Simulation summary

GdNi4Pb2 (space group I4/mcm)
functional: PBE+U
mean atomic volume: 17.5 Å³ per atom